First-principles data

With HSE06 hybrid DFT, we obtain for a Ga_{Mg}-V_{Mg} pair in magnesium oxide MgO (Fm-3m) (charge +1, spin 1, about C2v symmetry, nucleus: Mg with 6 O at 2.04 to 2.15 Å, 2.15 Å from the atom with the most spin, mean of 4 alike) (remark: the isotropic part lacks core polarization) a ²⁵Mg HFC principal component A_ii (smallest in magnitude) of 0.94 MHz, a ²⁵Mg principal hyperfine coupling constant of intermediate magnitude of 1.23 MHz and a ²⁵Mg HFC principal component A_ii (largest in magnitude) of 1.29 MHz.